lithium zirconium nitride(10-11) slab (No. 164), t<sub>film</sub> = 10.0 Å
functional: revPBE
ionization potential: 3.4 eV

wurtzite zinc telluride(11-20) slab, t<sub>film</sub> = 8.7 Å
functional: DFT (LDA)
ionization potential: 5.6 eV
measured: ZnTe (phase not stated): ionisation energy = 5.76 eV (photothreshold)

zirconium orthosilicate(110) slab (No. 141), t<sub>film</sub> = 9.4 Å
functional: DFT-PBE
ionization potential: 7.8 eV

W2SeTe3 (C2/m), sheet, 2 layers
functional: DFT-PBEsol
ionization potential: 4.8 eV